Calculations on Co4Zn (P41212) with r²SCAN yield a ΔE_f of 0.05 eV/atom.